[GGA-PBE] monoclinic Na3InO3 (C2/m, No. 12): net spin moment = 0.00 Bohr magnetons per atom
[GGA-PBE] LiYNi2P2 (P-3m1): net spin moment = 0.00 Bohr magnetons per atom